First-principles data

We ran r2SCAN+rVV10 on a shorted KNbO3-based FeCAP (P4mm phase, (001) orientation) with V(001) electrodes (16 cation planes thick, ending in NbO2 below and KO above, bcc V strained to fit the film, abrupt single-domain model, polarized away from the top interface, planes counted from the interface that the polarization points away from) (remark: not checked against measurements; the electrode is strained by up to 5.8%) and found that its out-of-plane polar off-centering of cations relative to anions in cation plane 7 is 0.11 Å, its out-of-plane polar off-centering of cations relative to anions in cation plane 8 is 0.17 Å, its out-of-plane polar off-centering of cations relative to anions in cation plane 9 is 0.11 Å, its out-of-plane polar off-centering of cations relative to anions in cation plane 10 is 0.16 Å, its out-of-plane polar off-centering of cations relative to anions in cation plane 11 is 0.10 Å and its out-of-plane polar off-centering of cations relative to anions in cation plane 12 is 0.15 Å. We ran r2SCAN+rVV10 on a shorted capacitor of wurtzite Al0.67Sc0.33N (0001) on W(110) and under Al(111) (8 cation planes thick, ordered alloy with zigzag chains of the rarer cation, bcc W and fcc Al strained to fit the film, abrupt single-domain model, polarized away from the top interface, planes counted from the interface that the polarization points away from) (remark: not checked against measurements; an electrode reconstructed) and found that its out-of-plane polar off-centering of cations relative to anions in cation plane 7 is 0.52 Å and its out-of-plane polar off-centering of cations relative to anions in cation plane 8 is 0.55 Å. We ran r2SCAN+rVV10 on a shorted capacitor of wurtzite Al0.86B0.14N (0001) between Mo-ended MoN(0001) electrodes (8 cation planes thick, ordered alloy with zigzag chains of the rarer cation, NiAs-type MoN strained to fit the film, single domain, planes counted from the interface that the polarization points away from) (remark: not checked against measurements; the electrode is strained by up to 6.4%; an interface reacted) and found that its out-of-plane polar off-centering of cations relative to anions in cation plane 7 is 0.56 Å and its out-of-plane polar off-centering of cations relative to anions in cation plane 8 is 0.53 Å.